Mo in place of one Si atom 2.6 Å below the Si-terminated MnP-type RhSi(011) surface, axes b < a < c
functional: BEEF-vdW on rescaled rev-vdW-DF2 geometries
remark: the same calculation in rev-vdW-DF2 missed its lab check on pure metals; reference state: a whole plane shifted sideways, so it may depend on the slab's size
energy of segregation from the corresponding site 4.2 Å deep to this site (negative if favorable): -0.58 eV

the gas-phase dissociation MoF4(NH2)⁻ → MoF4⁻ + NH2
functional: ωB97M-V//ωB97X-D3(BJ)
remark: not checked against measurements
dissociation energy at 0 K: 3.07 eV

dissociative ionization of gaseous ReO3F into ReO3 + F⁺ + 2 e⁻ by electron impact
functional: B2GP-PLYP-D3(BJ)//ωB97X-D3(BJ)
remark: not checked against measurements
thermochemical reaction threshold ΔE(0 K): 22.90 eV

low-density amorphous structure of InGaZnO4 at 4.75 grams per cubic centimetre, O atom (bonded to 1 In, 1 Ga and 1 Zn; 2.49 Å from the defect) at an O vacancy holding one H (charge +1; as H on metal; the missing O was bonded to 2 In, 1 Ga and 1 Zn; nearest metals Zn at 2.1 Å, Ga at 2.2 Å, In at 2.6 Å, In at 2.7 Å and Ga at 3.3 Å)
functional: HSE06 on r2SCAN geometries
remark: such values missed their lab check; a learned potential made the glass; the sign means little, as η is near 1
C_Q(¹⁷O): 4.88 MHz

gaseous Mo(CO)2, name: dicarbonylmolybdenum
functional: ωB97X-D3(BJ)
remark: a ground state's spin is unsure
Hirshfeld charge of the molybdenum atom: 0.40 e
net charge on each carbonyl ligand from Hirshfeld population analysis: -0.20 e
Mo Hirshfeld spin population: 1.84
Hirshfeld spin density on each carbonyl ligand: 0.08

wurtzite GaN (P63mc), vacancy of Ga next to a vacancy of N, charge +3, spin 3/2, about Cs symmetry, nucleus: Ga with 4 N at 1.93 to 1.94 Å, 1.94 Å from the atom with the most spin, mean of 2 alike, the higher in isotropic coupling's size of 2 such
functional: DFT-HSE06
remark: a state with opposed spins is lower; the ground state is unsure
⁶⁹Ga nuclear quadrupole coupling eQV_zz/h: 11.7 MHz
quadrupole asymmetry parameter: 0.33
net spin within the atom's Voronoi cell: -0.005 electrons
s-orbital spin population in the atom's PAW sphere: -0.006 electrons
PAW-sphere p spin population of the atom: -0.011 electrons
d-projected spin magnetization within the atom's PAW sphere: 0.009 electrons

a free-standing (010) film of 6 cation layers cut from polar orthorhombic (Pca21) HfO2, polar axis c, with 3 H2O taken up on each face per 26 Å² cell
functional: PBEsol on r2SCAN+rVV10 geometries
remark: not checked against measurements
formation energy relative to monoclinic P21/c bulk and gas-phase H2O at 0 K: -101.2 meV per cation
bulk energy difference ΔE, parent phase minus monoclinic (P21/c) phase: 60.0 meV per cation

alpha-quartz silicon dioxide (#154), Ag_Si center
functional: r2SCAN with HSE06 band edges
remark: less sure for a partly filled d or f shell; an unsure finite-size correction; the host's gap may be too narrow
(1-/2-) level relative to the valence band maximum: 4.69 eV
(1-/2-) level's depth below the conduction band minimum: 3.10 eV
(2-/3-) level relative to the valence band maximum: 6.66 eV
(2-/3-) level's depth below the conduction band minimum: 1.13 eV

zinc-blende GaP (F-43m), interstitial N
functional: DD-RSH-CAM
nearest-neighbor N-P distance (charge state +1): 1.69 Å
nearest-neighbor N-P distance (charge state 0): 1.61 Å
nearest-neighbor N-P distance (charge state -1): 1.62 Å

gas-phase reaction IrF6 → IrF5 + F
functional: PBE0-D3(BJ)
Ir-F bond distance to the departing ligand in the reactant complex: 1.831 Å
total Wiberg-Mayer bond index to the leaving ligand: 0.69
compliance-based force constant of the bond that breaks: 518 N/m
Q_Bader(L), L = leaving ligand, reactant geometry: -0.48 e
electronic bond dissociation energy without fragment relaxation: 361 kJ/mol

a single Co adatom on Si(100)-(2×1), with one Cl on each dimer atom
functional: HSE06+D3(BJ)//r2SCAN+rVV10
remark: the same calculation in r2SCAN+rVV10 missed its lab check on metal adatoms; it lies within the top layers, so is no ordinary adatom; functionals disagree on its spin
adsorption energy relative to the free atom (negative = bound): -2.281 eV

the gas-phase reaction HfCl3(OEt) → HfCl2(OEt) + Cl
functional: PBE0-D3(BJ)
remark: not checked against measurements
bond strength as the dissociation enthalpy at T = 298 K: 505.8 kJ/mol
ΔS_rxn at 298 K and 1 bar: 148 J/(mol K)

Ru (0001), bare, reaction AlMe2(OiPr) → AlMe(OiPr)* + Me* (AlMe2(OiPr) = isopropoxodimethylaluminium) at a full inhibitor layer of (dimethylamino)trimethylsilane (bound by SiMe3(NMe2) → SiC5H14N* + ½ H2; 1.9 per nm²), less one molecule per cell,, 1.57 nm² cell
functional: rev-vdW-DF2//r2SCAN+rVV10
remark: not checked against measurements
reaction energy with the products still adsorbed, referenced to the separated reactants: -2.50 eV

loss of one Br atom from adsorbed SiBr3I to the surface, forming SiBr2I* and Br*, on Si-terminated Mo3Si(110)
functional: optB88-vdW//rev-vdW-DF2
remark: the same calculation in rev-vdW-DF2 missed its lab check; DFT didn't follow the whole path
intrinsic activation energy of the surface step, from the adsorbed reactant: 0.02 eV
E_a,app (from the gas-phase reactant): -0.93 eV

the gas-phase dissociative electron attachment e⁻ + SiHBrI → SiHI + Br⁻
functional: B2GP-PLYP-D3(BJ)//ωB97X-D3(BJ)
remark: not checked against measurements
thermochemical reaction threshold ΔE(0 K): -0.56 eV

the gas-phase dissociative ionization e⁻ + MoCl2(CO) → MoCl(CO)⁺ + Cl + 2 e⁻
functional: PBE0-D3(BJ)//ωB97X-D3(BJ)
remark: not checked against measurements; a ground state's spin is unsure
thermochemical reaction threshold ΔE(0 K): 11.61 eV

gas-phase SiH2Cl2 activation by Ir(acac)(CO)2 via oxidative addition to form IrH(SiHCl2)(acac)(CO)2, acac: acetylacetonate
functional: ωB97X-D3(BJ)
Hirshfeld charge on Ir in the product: 0.12 e

clean p(2×2)-reconstructed Ge(100) surface with asymmetric (buckled) dimers after uptake of 6.3 F atoms/nm², removal of one surface atom as GeF2(g), 1.28 nm² cell
functional: rev-vdW-DF2//r2SCAN+rVV10
remark: not checked against measurements; an upper bound
E_removal (easiest site found, any ligands from the surface): 1.84 eV

MoBr4* → MoBr3* + Br* on Mo(110) already carrying 8.0 × 10¹⁴ N adatoms/cm², 1.12 nm² cell
functional: harmonic transition-state theory on optB88-vdW//rev-vdW-DF2
remark: the same calculation in rev-vdW-DF2 missed its lab check on clean surfaces' barriers; an adsorbed state may be short-lived; the saddle has no imaginary mode on a rigid slab; the layer rearranges into a higher form than its reference, and a lower one may exist
log10 of the reverse reaction rate per site in s⁻¹ at unit coverages and 300 °C: 6.7

[CrCl2(OH)2(H2O)2]⁻(aq), octahedral, quartet
functional: ωB97M-V/SMD//B3LYP-D4 with no outer waters
Cr-Cl bond order (Wiberg): 0.44
lowest Cr–OH WBI: 0.60
WBI_max(Cr–OH): 0.62
min. Cr–O(aqua) Wiberg bond order (WBO): 0.21
maximum Cr–OH₂ Wiberg bond index: 0.22

non-crystalline Si3N4 with 4.3 surface NH2 and 4.3 surface NH per square nanometer, (3-aminopropyl)triethoxysilane adsorbed, 1.16 nm² cell
functional: optB88-vdW//r2SCAN+rVV10
remark: not checked against measurements; crowded by its periodic images; one patch of a glass that a learned potential made; the slab has a lower form
molecular adsorption energy (negative if bound): -1.55 eV

NiAl3 (#62), Al_i center
functional: DFT-PBEsol
remark: not checked against measurements; its lowest form is Al on Ni's site plus Ni interstitial
effective formation energy at 300 °C and exact stoichiometry: 2.00 eV
complex binding energy (Al on Ni's site and Ni interstitial, positive = bound): 0.76 eV

SI⁻ formation by electron attachment to gas-phase SI2 with loss of a neutral iodine atom
functional: PBE0-D3(BJ)//ωB97X-D3(BJ)
remark: not checked against measurements
thermochemical reaction threshold ΔE(0 K): -0.82 eV

V_O near the SiO2/GaN interface on the polar faces of GaN, 4.4 Å into the amorphous SiO2 from interface 1, the Ga face, (0001), of GaN against SiO2, at a site bonded to 2 Si
functional: TASK
remark: one site in one model; one charge is only metastable; the defect moves or rebonds away from this site; a nearby site is lower; a lower state of another sort isn't counted; not converged with the cell's size; the same calculation in HSE06 missed its lab check
(+2/+1) charge transition level above the VBM of GaN: 6.31 eV